formula; space group; case; method; remark; N(E) within ~0.4 eV of E_F [states/eV per atom]
Pt4AgTe8; I-4m2; Se substituting for Te (4-fold site), 1 in 16; LAK; -; 0.382
trigonal intermetallic LaYGa₂Al₂; P3̄m1; Va_La⁰, supercell size: 24 atoms; HSE06; -; 0.457
Ba2MgPd4In3; P-4m2; -; r2SCAN; -; 0.504
rhombohedral intermetallic AgCuNiSn; R3̄m; -; PBEsol; -; 0.419
trigonal intermetallic Ir₂Pt; P3̄m1; Pd_Pt, sublattice concentration 1/9; r2SCAN; -; 1.118
Zr2Ti3C5; R-3m; neutral Ti-on-Zr antisite, 40-atom cell; SOGGA; -; 0.174
SrNi2Si2; I4/mmm; neutral Si-on-Ni antisite, 25-atom cell; r2SCAN; -; 0.491
tetragonal intermetallic Pd₁₂AuIn₃; P4/mmm; Va_Pd⁰ (site 5 of 5), supercell size: 32 atoms; rev-vdW-DF2; -; 0.796
tetragonal Pd₅BiAs (palladium bismuth arsenide); P4/mmm; As_Bi⁰, supercell size: 28 atoms; LDA; -; 0.523
rhombohedral intermetallic Nb₂V₃Al; R3̄m; Va_Nb⁰, supercell size: 24 atoms; PBEsol; -; 1.088
cubic intermetallic MgPtNiAl; F4̄3m; Va_Pt⁰, supercell size: 32 atoms; HSE06; -; 0.333
SnGeSi4; P-3m1; -; r2SCAN; -; 0.087
cubic intermetallic Nb₆PtAg; Pm3̄; -; r2SCAN; -; 1.016
orthorhombic HfNbN₂ (hafnium niobium nitride); Pbcm; Hf_Nb⁰, supercell size: 32 atoms; HISS; -; 0.216
rhombohedral TaMoS₄ (tantalum molybdenum sulfide); R3m; Bi_Ta, sublattice concentration 1/4; HSE06+D3(BJ); -; 0.107
orthorhombic ordered Ta₁.₅Nb₀.₅V₃Si₃; Amm2; Ti_Ta (next to 5 Si, 2 Ta and 8 V), sublattice concentration 1/6; r²SCAN+SOC; -; 0.609
monoclinic ordered Sn₀.₄₃₇₅Si₀.₀₆₂₅Ge₀.₅; Cm; Va_Ge⁰ (site 5 of 8), supercell size: 48 atoms; PBEsol; doubtful: a label or description may not fit the structure that was computed; 0.203
tetragonal CaPd₄P₂ (calcium palladium phosphide); P4₂/mnm; -; r²SCAN+SOC; -; 0.493
hexagonal intermetallic ScCu₃Ga₂; P6₃/mmc; -; OFR2; -; 0.363
tetragonal intermetallic Ba₄Rh₂Ag; I4̄2d; -; r2SCAN; -; 0.485
TaNb2W4Mo; Pmmm; -; r2SCAN; -; 0.510
orthorhombic intermetallic Nb₃V₂Ru₃; Amm2; -; TPSS; -; 0.948
B2 CoGa; Pm-3m; -; LDA; -; 0.631
orthorhombic Ni₄AlGe (nickel aluminum germanide); Pmc2₁; -; r²SCAN+SOC; -; 0.511